sX-LDA run on FrLuS2 (space group R-3m), (11-20) surface, 4.0 Å film (remark: doubtful: it includes the strain energy of another functional's geometry) finished: γ_surf = 0.46 J/m^2
PET-OMat-S (machine-learned potential) run on hexagonal Pt₅Mo (10-10) (space group P-62m), thickness t = 4.1 Å finished: γ_surf = 2.02 J/m^2
PET-OMat-S (machine-learned potential) run on orthorhombic Mo₂W₃Ta₃ (0 1 0) (space group Immm), thickness t = 11.3 Å finished: γ_surf = 2.85 J/m^2
HSE run on tetragonal Na₃BrI₂ (1 1 0) (space group I4/mmm), thickness t = 6.3 Å finished: γ_surf = 0.09 J/m^2
PBEsol+D3 run on monoclinic ordered Cd₀.₄Zn₀.₆Se₀.₄Te₀.₆ (0 1 0) (space group Cm), thickness t = 4.3 Å (remark: doubtful: it includes the strain energy of another functional's geometry) finished: γ_surf = 0.48 J/m^2
SCAN+rVV10 run on MgZrIrIn (space group F-43m), (110) surface, 9.3 Å film (remark: doubtful: it includes the strain energy of another functional's geometry) finished: γ_surf = 1.81 J/m^2
HSE run on monoclinic ZrIn₂F₆ (0 1 0) (space group C2/m), thickness t = 3.9 Å finished: γ_surf = 0.15 J/m^2
r²SCAN run on cubic Ir₃Cr (1 1 1) (space group Pm-3m), thickness t = 8.7 Å (remark: doubtful) finished: γ_surf = 2.60 J/m^2
HSE run on tetragonal In₄RhIr₃ (1 0 0) (space group I4/mmm), thickness t = 11.4 Å (remark: doubtful: it includes the strain energy of another functional's geometry) finished: γ_surf = 1.19 J/m^2
r²SCAN run on monoclinic In₄Mg₄Ba₅ (1 0 1) (space group C2/m), thickness t = 9.4 Å (remark: doubtful: the cells may differ in a second way, such as a distortion that only some of them made, so their differences needn't come from the stated change) finished: γ_surf = 0.47 J/m^2
GGA-PBEsol run on SrCaSi (space group F-43m), (110) surface, 7.8 Å film finished: γ_surf = 0.70 J/m^2
r²SCAN run on cubic lithium hexahydridoplatinate(IV) (space group Fm-3m), (1 1 1) surface plane, thickness t = 3.8 Å finished: γ_surf = 0.17 J/m^2
PET-OMat-S (machine-learned potential) run on hexagonal CuYSi (11-20) (space group P-6m2), thickness t = 12.2 Å finished: γ_surf = 1.51 J/m^2
r²SCAN run on BaPd2InGe (space group P4/nmm), (100) surface, 9.0 Å film finished: γ_surf = 0.78 J/m^2
HSE run on tetragonal MnZr₄ (1 0 0) (space group I4/m), thickness t = 11.7 Å (remark: doubtful: it includes the strain energy of another functional's geometry) finished: γ_surf = 2.24 J/m^2
PET-OMat-S (machine-learned potential) run on α-CsReO4 (space group I41/amd), (001) surface, 14.7 Å film finished: γ_surf = 0.10 J/m^2
HSE run on tetragonal Cu₄PdY₅ (1 1 0) (space group P4/mmm), thickness t = 9.7 Å (remark: doubtful: it includes the strain energy of another functional's geometry) finished: γ_surf = 1.13 J/m^2
DFT-LDA run on Ba2AgO4 (space group I4/mmm), (001) surface, 12.9 Å film (remark: doubtful: it includes the strain energy of another functional's geometry) finished: γ_surf = 0.70 J/m^2
DFT-LDA run on orthorhombic Zr₆N₂O (0 0 1) (space group Pnnm), thickness t = 9.7 Å (remark: doubtful: it includes the strain energy of another functional's geometry) finished: γ_surf = 2.45 J/m^2
CHGNet 0.3.0 (machine-learned potential) run on Ti2Cr2C3 (space group C2/m), (001) surface, 9.6 Å film finished: γ_surf = 1.30 J/m^2
vdW-DF3-opt1 run on monoclinic SrCF (0 1 0) (space group C2/m), thickness t = 6.1 Å (remark: doubtful: it includes the strain energy of another functional's geometry) finished: γ_surf = 0.80 J/m^2
HISS run on tetragonal MgSr₄Ba₅ (1 1 0) (space group P4/mmm), thickness t = 9.2 Å (remark: doubtful: it includes the strain energy of another functional's geometry) finished: γ_surf = 0.33 J/m^2
BLYP run on MoCo2Pt (space group I-4m2), (100) surface, 3.7 Å film (remark: doubtful: it includes the strain energy of another functional's geometry) finished: γ_surf = 2.13 J/m^2
HSE run on orthorhombic Au₅Pt (0 1 0) (space group Cmmm), thickness t = 11.9 Å (remark: doubtful: it includes the strain energy of another functional's geometry) finished: γ_surf = 1.03 J/m^2
GGA-PBEsol run on tetragonal lutetium phosphate (0 0 1) (space group I4₁/a), thickness t = 11.0 Å finished: γ_surf = 0.80 J/m^2
DFT-LDA run on orthorhombic CuCaP₂ (0 0 1) (space group Cmcm), thickness t = 12.8 Å (remark: doubtful: it includes the strain energy of another functional's geometry) finished: γ_surf = 0.75 J/m^2
PET-MAD-S 1.6 (machine-learned potential) run on YRuSb2 (space group P4/nmm), (101) surface, 11.8 Å film finished: γ_surf = 0.92 J/m^2
PET-OMat-S (machine-learned potential) run on rhombohedral Ni₃Ir₂ (10-11) (space group R-3m), thickness t = 9.1 Å finished: γ_surf = 2.37 J/m^2
MACE-MPA-0 (machine-learned potential) run on orthorhombic V₂TiC₂ (0 1 0) (space group Immm), thickness t = 6.0 Å finished: γ_surf = 2.70 J/m^2
r²SCAN run on MnNi5 (space group Cmmm), (100) surface, 5.2 Å film finished: γ_surf = 2.50 J/m^2
DFT-LDA run on rutile MgF2 (space group P42/mnm), (100) surface, 13.9 Å film finished: γ_surf = 1.10 J/m^2
SevenNet-0 (machine-learned potential) run on tetragonal Cr₂La₂CSi₂ (1 0 0) (space group I4/mmm), thickness t = 7.9 Å finished: γ_surf = 0.84 J/m^2